The (110) surface of α-MoSi2 (I4/mmm) (slab: large) was studied in learned potential, on a structure that it relaxed and DFT didn't, where its MLIP adsorption energy of N (MLIP-relaxed structure, no DFT relaxation) equals -1.18 eV, its MLIP adsorption energy of O (MLIP-relaxed structure, no DFT relaxation) equals -0.76 eV and its E_ads(N) − E_ads(O) from an MLIP (MLIP-relaxed structure, no DFT relaxation) equals -0.42 eV.
a MnCo5Al4(11-20) slab (R-3m, no. 166) (slab: large) was studied in learned potential, on a structure that it relaxed and DFT didn't, where its MLIP adsorption energy of N (MLIP-relaxed structure, no DFT relaxation) equals -0.73 eV, its MLIP adsorption energy of O (MLIP-relaxed structure, no DFT relaxation) equals -0.74 eV and its E_ads(N) − E_ads(O) from an MLIP (MLIP-relaxed structure, no DFT relaxation) equals 0.02 eV.
a Mo2CuP(001) slab (C2/m, no. 12) (slab: large) was studied in learned potential, on a structure that it relaxed and DFT didn't, where its MLIP adsorption energy of N (MLIP-relaxed structure, no DFT relaxation) equals -1.67 eV, its MLIP adsorption energy of O (MLIP-relaxed structure, no DFT relaxation) equals -1.22 eV and its E_ads(N) − E_ads(O) from an MLIP (MLIP-relaxed structure, no DFT relaxation) equals -0.447 eV.
The (010) surface of MnGaB (Cmmm) (slab: large) was studied in learned potential, on a structure that it relaxed and DFT didn't, where its MLIP adsorption energy of N (MLIP-relaxed structure, no DFT relaxation) equals 0.51 eV, its MLIP adsorption energy of O (MLIP-relaxed structure, no DFT relaxation) equals 0.39 eV and its E_ads(N) − E_ads(O) from an MLIP (MLIP-relaxed structure, no DFT relaxation) equals 0.12 eV.
a LaMoO3(121) slab (Pnma, no. 62) (slab: large) was studied in learned potential, on a structure that it relaxed and DFT didn't, where its MLIP adsorption energy of N (MLIP-relaxed structure, no DFT relaxation) equals -2.13 eV, its MLIP adsorption energy of O (MLIP-relaxed structure, no DFT relaxation) equals -2.25 eV and its E_ads(N) − E_ads(O) from an MLIP (MLIP-relaxed structure, no DFT relaxation) equals 0.13 eV.